Computed values

Crystal & Symmetry & Case & Theory & Remark & Result \\
\hline
C15 TaCo2 & Fd-3m & - & PBEsol+SOC & - & electronic density of states near the Fermi level (within about 0.2 eV) 1.449 states/eV per atom; largest on-site spin moment 0.358 μB; largest orbital moment magnitude on any atom 0.028 μB \\
LuGaAl2S6 & R3m & - & MACE-MPA-0+D3(BJ) (machine-learned potential) & - & bulk modulus K 62 GPa \\
Hf4CoPd & P4/mmm & - & MACE-MPA-0 (machine-learned potential) & without LO-TO splitting & highest phonon wavenumber at q = 0 (without LO–TO splitting) 163 1/cm \\
Cd2PbO4 & C2/m & - & r²SCAN & doubtful: two programs disagree under PBEsol & ρ 8.237 g/cm³; unit cell dimension a 11.37 Å \\
HfNi2As2 & P-3m1 & - & vdW-DF-cx & - & formation energy -0.50 eV atom⁻¹ \\
LaIn2Al2 & I4/mmm & - & vdW-DF3-opt2 & - & cell volume per atom 24.2 Å³ per atom \\
Ca2CuAl3 & R-3m & - & r2SCAN+SOC & - & electronic density of states near the Fermi level (within about 0.2 eV) 0.451 states/eV per atom \\
Ag10PtAu & Fmmm & (100) biaxial strain, ε = +1.5% & r2SCAN+SOC & - & theoretical energy band gap 0.00 eV \\